1. Ca₃In₂Ga [No. 164]: r2SCAN average Bader charge of Ca 1.31 e, average Bader charge of In -1.28 e, average Bader charge of Ga -1.35 e
2. C₆H₁₀N₄O₆ [No. 15]: r2SCAN+rVV10 average Bader charge of C 0.10 e, average Bader charge of H 0.35 e, average Bader charge of O -0.58 e, average Bader charge of N -0.16 e
3. Hf₂ZrSn [No. 63]: r2SCAN average Bader charge of Hf 0.30 e, average Bader charge of Zr 1.25 e, average Bader charge of Sn -1.85 e
4. FeNb₃(PO₄)₆ [No. 146]: r2SCAN+U average Bader charge of Fe 2.14 e, average Bader charge of Nb 3.04 e, average Bader charge of P 3.92 e, average Bader charge of O -1.45 e
5. CsTl₂Bi₂Cl₉ [No. 164]: r2SCAN+rVV10 average Bader charge of Cs 0.89 e, average Bader charge of Tl 0.80 e, average Bader charge of Bi 1.72 e, average Bader charge of Cl -0.66 e
6. NiGe4 [P4/mmm]: r2SCAN+rVV10 average Bader charge of Ni -0.23 e, average Bader charge of Ge 0.06 e
7. Sr5In6 [P-6m2]: r2SCAN average Bader charge of Sr 1.26 e, average Bader charge of In -1.05 e
8. Ba₈AuN₂ [No. 15]: r2SCAN+rVV10 average Bader charge of Ba 0.68 e, average Bader charge of Au -1.68 e, average Bader charge of N -1.86 e
9. SBr₃Cl [No. 31]: r2SCAN+rVV10 average Bader charge of S 0.40 e, average Bader charge of Br -0.07 e, average Bader charge of Cl -0.18 e
10. C17H10FN3O2 [P-1]: r2SCAN+rVV10 average Bader charge of C 0.22 e, average Bader charge of H 0.10 e, average Bader charge of O -1.19 e, average Bader charge of N -0.54 e, average Bader charge of F -0.70 e
11. AgBiOF2 [Cmcm]: r2SCAN average Bader charge of Ag 0.68 e, average Bader charge of Bi 2.09 e, average Bader charge of O -1.17 e, average Bader charge of F -0.80 e
12. Zr₂Pd₄Zn₃ [No. 12]: r2SCAN average Bader charge of Zr 1.66 e, average Bader charge of Pd -0.85 e, average Bader charge of Zn 0.03 e
13. Y₂RhAu [No. 123]: r2SCAN average Bader charge of Y 1.68 e, average Bader charge of Rh -1.67 e, average Bader charge of Au -1.68 e
14. BaNb₃O₇N [No. 8]: r2SCAN average Bader charge of Ba 1.65 e, average Bader charge of Nb 2.77 e, average Bader charge of O -1.21 e, average Bader charge of N -1.50 e
15. Zr₂Rh₅ZnB₂ [No. 127]: r2SCAN average Bader charge of Zr 1.77 e, average Bader charge of Rh -0.69 e, average Bader charge of Zn 0.27 e, average Bader charge of B -0.18 e
16. CaRuB₄ [No. 55]: r2SCAN average Bader charge of Ca 1.38 e, average Bader charge of Ru 0.16 e, average Bader charge of B -0.38 e